orthorhombic La-Pd-Zn compound LaPd4Zn [Cmmm] | r2SCAN | shear modulus: 44.4 GPa | Young's modulus E: 120 GPa | ν: 0.35 | ρ_calc: 9.65 g/cm3 | incompressibility K: 130 GPa | universal anisotropic index: 0.57